Calculated properties

| formula | space group | case | method | remark | result |
|---|---|---|---|---|---|
| Ir thermal ALD on Ir(100) with Ir(acac)(CO)2 as the precursor and SiH4 as the co-reactant | - | doses: 10 Pa for 2 s then 100 Pa for 10 s, with 5 s purges, acac: acetylacetonate | a mean-field microkinetic model on optB88-vdW//rev-vdW-DF2 (worse than guessing on published processes) | this model missed its lab check; the model has no sink for the precursor's carbon, so any that stays limits growth; no growth of Ir, with solid Si favoured; that may be false, as this functional puts deposition too far uphill | net Ir gain per ALD cycle at a substrate temperature of 100 °C 0.00 atoms/nm²; net Ir gain per ALD cycle at a substrate temperature of 200 °C 0.00 atoms/nm²; net Ir gain per ALD cycle at a substrate temperature of 300 °C 0.00 atoms/nm²; net Ir gain per ALD cycle at a substrate temperature of 400 °C 0.00 atoms/nm² |
| GaAs(110) surface without adsorbates | - | reaction Ga(CH3)3(g) → Ga(CH3)2* + CH3* (dissociative adsorption; Ga(CH3)2 goes to the As atom and CH3 to the In atom) at two bonded surface atoms (bare In and bare As), 1.35 nm² simulation cell | RPBE//r²SCAN+rVV10 | not checked against measurements | reaction energy from separated reactants to product 0.09 eV |
| one Ar atom on free-standing monolayer 1H-WS2 with a vacancy of one W and three of its S neighbours (cut from the upper face) | - | - | r²SCAN+rVV10 | the defect has reconstructed, with an atom moved to another site | ΔE_ZPE from the free gas to the transition state for permeation 0.027 eV |
| sapphire (aluminum oxide) | - | Se-for-O substitution, charge +1, spin 1/2, about C2 symmetry, nucleus: Al with 5 O at 1.75 to 2.11 Å and 1 Se at 2.18 Å, 2.18 Å from the atom with the most spin, mean of 2 alike | r²SCAN on HSE06 geometries | this charge is never the stable one; the isotropic part lacks core polarization | ²⁷Al Fermi contact coupling A_iso -16.4 MHz; axial part b of the aluminum-27 hyperfine interaction (A∥ = A_iso + 2b) 0.12 MHz |
| added carbon atom in amorphous Ru70Ta30 | - | arithmetic mean over the sampled cells, lowest-energy position | r2SCAN | a learned potential made the glass | distance from C to the nearest host atom 2.03 angstrom; Nc of C 6.7 |
| α-cristobalite SiO2(101) with 4.9 single silanols per nm² | - | reaction O-Zr(NMe2)3* + NH2 → O-Zr(NMe2)2(NMeCH2)* + NH3 (hydrogen abstraction by a radical; following O-H* + Zr(NMe2)4 → O-Zr(NMe2)3* + HNMe2; the grafted Zr is bonded to one O and one OH of the surface), 1.63 nm² cell | RPBE//r²SCAN+rVV10 | not checked against measurements; the starting surface has a lower form | adsorption energy before reaction (negative if bound) -0.05 eV; reaction energy after desorption of the gaseous product, relative to the separated reactants -1.01 eV; E(adsorbed products) − E(separated reactants), before desorption -1.00 eV; E_des of the gaseous product -0.01 eV |
| bilayer of SnSSe (S-Sn-Se from the bottom) on SnSSe (Se-Sn-S from the bottom) sliding from AcB CaB to AcB AbC stacking | - | atomic planes listed from the bottom, A/B/C for anions and a/b/c for cations | LDA | not checked against measurements | lattice constant (fixed at the monolayer value) 3.696 angstrom; change in the electrostatic potential step (top vacuum minus bottom vacuum) 99.1 mV; switchable 2D polarisation (half the magnitude of the change in vertical dipole per unit area) 0.439 pC/m; sliding energy barrier 26.77 meV per unit cell; areal sliding energy barrier 2.263 meV/Å²; max. interlayer shear stress 544 MPa |
| bare (10-10) surface of wurtzite ZnO | - | ligand transfer O* + PF5 → O-PF4* + F*, which hands F to a top Zn atom (originally bonded to 3 O), in-plane supercell area: 1.34 nm2 | ωB97M-V//r²SCAN+rVV10 | not checked against measurements | forward activation barrier starting from the adsorbed reactant 0.48 eV; ETS − E_separated reactants -1.66 eV; Ea,rev 0.38 eV |
| Ni(cyclo[CCHCHCHCH])(CH2CHCH2) adsorbed on Al-terminated Ni2Al3(10-11) | - | - | rev-vdW-DF2 | this method missed its lab check; an adsorbate's ring lies on the surface, and has nearly left its metal | formation energy referenced to solid Ni and gas-phase CH4 and H2 6.51 eV |
| monoclinic hafnia | P21/c | F-for-O substitution neighboring a Ti-for-Hf substitution, charge +1, on the O site with 3 Hf at 2.04 to 2.14 Å, atom: Hf with 6 O at 2.03 to 2.21 Å and 1 F at 2.18 Å, 2.2 Å from the defect | r2SCAN | - | ground-state partial charge on hafnium from Bader analysis 2.67 e; change in Hf Bader charge relative to the perfect crystal 0.02 e |
| amorphous indium zinc oxide with an atomic In:Zn ratio of 2:1 | - | Zn atom (neighbours O at 1.92, 1.96, 2.00, 2.17 and 2.43 Å; nearest metal Zn at 2.92 Å; 2.42 Å from the defect) at interstitial H (charge +1; as a hydroxyl; nearest metals Zn at 2.4 Å, Zn at 2.5 Å, In at 2.6 Å, Zn at 2.6 Å and Zn at 3.0 Å) | LAK on r²SCAN geometries | such values missed their lab check; a learned potential made the glass | ⁶⁷Zn quadrupolar coupling constant C_Q 34.0 MHz; quadrupolar asymmetry parameter ηQ 0.51 |
| amorphous In-Ga-Zn-O (In:Ga:Zn = 1:4:1) | - | O atom (bonded to 2 Ga and 1 Zn; 3.65 Å from the defect) at an O vacancy holding two H (charge +2; as one H on metal and a hydroxyl; the missing O was bonded to 1 In, 1 Ga and 1 Zn; nearest metals Ga at 2.1 Å, Zn at 2.2 Å, In at 2.7 Å, Ga at 2.8 Å and Zn at 3.1 Å) | HSE06 on r²SCAN geometries | such values missed their lab check; a learned potential made the glass | nuclear quadrupole coupling constant C_Q of ¹⁷O 5.58 MHz |